| Compound | Symmetry | Method | Calculated E_gap [eV] |
|---|---|---|---|
| InAl4As2Sb3 | Cm | r²SCAN-L | 1.10 |